Calculated properties

We ran r2SCAN meta-GGA on YCu2AlSi (I4mm) and found that its avg. Bader charge (Y) is 1.68 e, its avg. Bader charge (Cu) is -0.91 e, its avg. Bader charge (Al) is 1.17 e and its avg. Bader charge (Si) is -1.03 e.

When AgPd4Se8 (F-43m) is calculated with r2SCAN meta-GGA, the avg. Bader charge (Ag) is 0.32 e, the avg. Bader charge (Pd) is 0.33 e and the avg. Bader charge (Se) is -0.20 e.

When tricopper silicide (Cu3Si) (Pmmm) is calculated with r2SCAN meta-GGA, the avg. Bader charge (Cu) is -0.01 e and the avg. Bader charge (Si) is 0.02 e.

When Li7PaO6 (P1) is calculated with r2SCAN meta-GGA, the avg. Bader charge (Li) is 0.88 e, the avg. Bader charge (Pa) is 2.85 e and the avg. Bader charge (O) is -1.51 e.

When Cu2ZnF8 (P2_1/c) is calculated with r2SCAN meta-GGA, the avg. Bader charge (Cu) is 1.61 e, the avg. Bader charge (Zn) is 1.60 e and the avg. Bader charge (F) is -0.60 e.

When Co2(OH)3Br (C2/m) is calculated with r²SCAN+U, the avg. Bader charge (Co) is 1.38 e, the avg. Bader charge (O) is -1.28 e, the avg. Bader charge (H) is 0.57 e and the avg. Bader charge (Br) is -0.65 e.

We ran r2SCAN meta-GGA on Pd2HfIn (P4/mmm) and found that its avg. Bader charge (Pd) is -1.05 e, its avg. Bader charge (Hf) is 1.77 e and its avg. Bader charge (In) is 0.32 e.

We ran r2SCAN meta-GGA on Zr13S24 (P-1) and found that its avg. Bader charge (Zr) is 2.11 e and its avg. Bader charge (S) is -1.14 e.

When BaPrCuTe3 (Cmcm) is calculated with r²SCAN+rVV10, the avg. Bader charge (Ba) is 1.42 e, the avg. Bader charge (Pr) is 1.75 e, the avg. Bader charge (Cu) is 0.16 e and the avg. Bader charge (Te) is -1.11 e.

When GdB2 (P6/mmm) is calculated with r2SCAN meta-GGA, the avg. Bader charge (Gd) is 1.45 e and the avg. Bader charge (B) is -0.72 e.

When ordered Mg0.8Zn0.2 (I4/m) is calculated with r2SCAN meta-GGA, the avg. Bader charge (Mg) is 0.64 e and the avg. Bader charge (Zn) is -2.55 e.

We ran r²SCAN+U on La2NiRhO6 (C2/m) and found that its avg. Bader charge (La) is 2.16 e, its avg. Bader charge (Ni) is 1.35 e, its avg. Bader charge (Rh) is 1.58 e and its avg. Bader charge (O) is -1.21 e.

We ran r2SCAN meta-GGA on Ca4Cu2Ag5 (P2/m) and found that its avg. Bader charge (Ca) is 1.38 e, its avg. Bader charge (Cu) is -0.76 e and its avg. Bader charge (Ag) is -0.80 e.

When BaFe4InO7 (P21) is calculated with r²SCAN+U, the avg. Bader charge (Ba) is 1.59 e, the avg. Bader charge (Fe) is 1.44 e, the avg. Bader charge (In) is 1.99 e and the avg. Bader charge (O) is -1.34 e.

We ran r²SCAN+rVV10 on CsAg2ClF2 (P21/m) and found that its avg. Bader charge (Cs) is 0.90 e, its avg. Bader charge (Ag) is 0.58 e, its avg. Bader charge (Cl) is -0.52 e and its avg. Bader charge (F) is -0.77 e.

We ran r²SCAN+rVV10 on Rb2PaBr4Cl2 (C2/m) and found that its avg. Bader charge (Rb) is 0.88 e, its avg. Bader charge (Pa) is 2.37 e, its avg. Bader charge (Br) is -0.68 e and its avg. Bader charge (Cl) is -0.70 e.

We ran r2SCAN meta-GGA on ZrTaN (P4/nmm) and found that its avg. Bader charge (Zr) is 1.83 e, its avg. Bader charge (Ta) is 0.10 e and its avg. Bader charge (N) is -1.93 e.

When Mg4IrPdGe2 (P-6m2) is calculated with r2SCAN meta-GGA, the avg. Bader charge (Mg) is 1.55 e, the avg. Bader charge (Ir) is -3.05 e, the avg. Bader charge (Pd) is -2.15 e and the avg. Bader charge (Ge) is -0.50 e.

We ran r2SCAN meta-GGA on Zr2RhGa8 (P4/mmm) and found that its avg. Bader charge (Zr) is 1.33 e, its avg. Bader charge (Rh) is -1.06 e and its avg. Bader charge (Ga) is -0.20 e.

We ran r2SCAN meta-GGA on Ba8Bi4Zr3O24 (I4/mmm) and found that its avg. Bader charge (Ba) is 1.60 e, its avg. Bader charge (Bi) is 2.58 e, its avg. Bader charge (Zr) is 2.65 e and its avg. Bader charge (O) is -1.30 e.

We ran r2SCAN meta-GGA on Ti2Fe2Ir2GaAl (P-4m2) and found that its avg. Bader charge (Ti) is 1.50 e, its avg. Bader charge (Fe) is -0.41 e, its avg. Bader charge (Ir) is -2.31 e, its avg. Bader charge (Ga) is 0.40 e and its avg. Bader charge (Al) is 2.07 e.

When SrInSi (C2/m) is calculated with r2SCAN meta-GGA, the avg. Bader charge (Sr) is 1.32 e, the avg. Bader charge (In) is -0.45 e and the avg. Bader charge (Si) is -0.87 e.

We ran r2SCAN meta-GGA on Ca2MgGa2 (C2/m) and found that its avg. Bader charge (Ca) is 1.33 e, its avg. Bader charge (Mg) is 1.27 e and its avg. Bader charge (Ga) is -1.97 e.

We ran r2SCAN meta-GGA on YRhGe (Cmcm) and found that its avg. Bader charge (Y) is 1.63 e, its avg. Bader charge (Rh) is -0.89 e and its avg. Bader charge (Ge) is -0.74 e.

When Ta3Rh3Pd2 (Pmmm) is calculated with r2SCAN meta-GGA, the avg. Bader charge (Ta) is 1.21 e, the avg. Bader charge (Rh) is -0.70 e and the avg. Bader charge (Pd) is -0.76 e.

When Mg4Zn3In (P4/mmm) is calculated with r2SCAN meta-GGA, the avg. Bader charge (Mg) is 1.53 e, the avg. Bader charge (Zn) is -1.48 e and the avg. Bader charge (In) is -1.67 e.

When TiRuIrGa (F-43m) is calculated with r2SCAN meta-GGA, the avg. Bader charge (Ti) is 1.55 e, the avg. Bader charge (Ru) is -0.68 e, the avg. Bader charge (Ir) is -1.41 e and the avg. Bader charge (Ga) is 0.55 e.

When LuAP (LuAlO3) (I4/mcm) is calculated with r2SCAN meta-GGA, the avg. Bader charge (Lu) is 2.22 e, the avg. Bader charge (Al) is 2.60 e and the avg. Bader charge (O) is -1.61 e.

When Pb6SeS5 (C2/m) is calculated with r²SCAN+rVV10, the avg. Bader charge (Pb) is 1.04 e, the avg. Bader charge (Se) is -0.95 e and the avg. Bader charge (S) is -1.05 e.

We ran r2SCAN meta-GGA on Y3ScZn2 (Pmc2_1) and found that its avg. Bader charge (Y) is 1.25 e, its avg. Bader charge (Sc) is 1.10 e and its avg. Bader charge (Zn) is -2.42 e.

When ScMg3Rh4 (R-3m) is calculated with r2SCAN meta-GGA, the avg. Bader charge (Sc) is 1.56 e, the avg. Bader charge (Mg) is 1.58 e and the avg. Bader charge (Rh) is -1.58 e.

We ran r2SCAN meta-GGA on Ti3Pd2Al (Cmmm) and found that its avg. Bader charge (Ti) is 1.09 e, its avg. Bader charge (Pd) is -1.74 e and its avg. Bader charge (Al) is 0.21 e.